Calculated properties

- rutile germanium(IV) oxide (P42/mnm), Zn on the Ge site (Zn_Ge), charge +1, spin 3/2, about C2h symmetry, nucleus: Ge with 6 O at 1.82 to 1.93 Å, 1.93 Å from the atom with the most spin, mean of 2 alike: PBEsol on HSE06 geometries (remark: another electronic state than HSE06's; not a gapped ground state in this method) nuclear quadrupole coupling constant CQ of ⁷³Ge 16.5 MHz, Voronoi spin population of the atom -0.005 electrons